Calculated properties

When triclinic C₁₀H₈F₃NO (space group P1̄) is calculated with r²SCAN+rVV10, the elastic constant (C24) is -0.5 GPa, the elastic constant (C25) is 0.0 GPa, the elastic constant (C26) is 2.8 GPa, the elastic constant (C34) is 3.9 GPa, the elastic constant (C35) is 0.1 GPa and the elastic constant (C36) is -0.7 GPa.

When monoclinic AuIrSr₆ (space group C2/m) is calculated with r²SCAN+rVV10, the elastic constant (C11) is 41.0 GPa, the elastic constant (C12) is 8.3 GPa, the elastic constant (C13) is 14.9 GPa, the elastic constant (C22) is 25.0 GPa, the elastic constant (C23) is 9.1 GPa and the elastic constant (C33) is 35.6 GPa.

When tetragonal Au₄Fe (space group I4/mmm) is calculated with r2SCAN, the elastic constant (C11) is 202 GPa, the elastic constant (C12) is 120 GPa, the elastic constant (C13) is 138 GPa, the elastic constant (C33) is 174 GPa, the elastic constant (C44) is 31.9 GPa and the elastic constant (C66) is 18.9 GPa.

When triclinic C₉H₁₄N₂O₂S₂ (space group P1̄) is calculated with r²SCAN+rVV10, the elastic constant (C44) is 6.7 GPa, the elastic constant (C55) is 2.5 GPa, the elastic constant (C66) is 1.3 GPa, the elastic constant (C14) is -2.1 GPa, the elastic constant (C15) is 1.7 GPa and the elastic constant (C16) is -0.2 GPa.

We ran r2SCAN on tetragonal Al₃Y₄Zn (space group P4/mmm) and found that its elastic constant (C11) is 93.2 GPa, its elastic constant (C12) is 45.3 GPa, its elastic constant (C13) is 60.6 GPa, its elastic constant (C33) is 77.8 GPa, its elastic constant (C44) is 67.9 GPa and its elastic constant (C66) is 67.6 GPa.

We ran r2SCAN on CrNiIr (space group P21/m) and found that its elastic constant (C11) is 360 GPa, its elastic constant (C12) is 97.2 GPa, its elastic constant (C13) is 149 GPa, its elastic constant (C22) is 443 GPa, its elastic constant (C23) is 125 GPa and its elastic constant (C33) is 429 GPa.

We ran r2SCAN on orthorhombic La₇Ru₃ (space group Pnma) and found that its elastic constant (C44) is 9.9 GPa, its elastic constant (C55) is 18.4 GPa and its elastic constant (C66) is 13.8 GPa.

When KSbS2 (space group C2/c) is calculated with r²SCAN+rVV10, the elastic constant (C46) is -0.1 GPa.

When triclinic Al₂CrS₄ (space group P1̄) is calculated with r2SCAN, the elastic constant (C11) is 150 GPa, the elastic constant (C12) is 49.5 GPa, the elastic constant (C13) is 30.8 GPa, the elastic constant (C22) is 173 GPa, the elastic constant (C23) is 39.9 GPa and the elastic constant (C33) is 123 GPa.

We ran r2SCAN on VBO4 (space group I-4) and found that its elastic constant (C16) is 1.1 GPa.

When triclinic Ag₂BaGeS₃Se (space group P1) is calculated with r²SCAN+rVV10, the elastic constant (C11) is 69.3 GPa, the elastic constant (C12) is 36.1 GPa, the elastic constant (C13) is 34.8 GPa, the elastic constant (C22) is 65.4 GPa, the elastic constant (C23) is 36.0 GPa and the elastic constant (C33) is 89.5 GPa.

We ran r2SCAN on cubic CuScYZn (space group F4̄3m) and found that its elastic constant (C11) is 112 GPa, its elastic constant (C12) is 59.9 GPa and its elastic constant (C44) is 39.2 GPa.